1. Ge (space group Fd-3m), in shear on (110) along [001], other stresses relaxed: r²SCAN separation of the neighboring germanium atoms pulled apart most when sheared to 0% strain 2.460 angstrom, separation of the neighboring germanium atoms pulled apart most when sheared to 1.4% strain 2.468 angstrom, separation of the neighboring germanium atoms pulled apart most when sheared to 3.5% strain 2.482 angstrom, separation of the neighboring germanium atoms pulled apart most when sheared to 7% strain 2.507 angstrom, separation of the neighboring germanium atoms pulled apart most when sheared to 10.5% strain 2.534 angstrom, separation of the neighboring germanium atoms pulled apart most when sheared to 14% strain 2.563 angstrom